AlB2-type TaB2 (space group P6/mmm), +3.6% uniaxial strain along [11-20], other dimensions held / PBEsol / lowest optical phonon at the zone centre (negative if imaginary): 350.4 cm⁻¹